(101)-oriented α-cristobalite SiO2 with single ≡Si–OH groups at a surface concentration of 4.9 nm⁻², (dimethylamino)trimethylsilane adsorbed, 1.63 nm² surface unit cell
functional: transition-state theory on rev-vdW-DF2//r2SCAN+rVV10
remark: not checked against measurements
Arrhenius parameter E_a of molecular desorption at 250 °C: 0.88 eV
log10 of the molecular desorption rate constant in s⁻¹ at 150 °C: 7.6
log10 of the molecular desorption rate constant in s⁻¹ at 250 °C: 9.6
log10 of the molecular desorption rate constant in s⁻¹ at 350 °C: 10.9
log10 of the molecular desorption rate constant in s⁻¹ at 450 °C: 11.9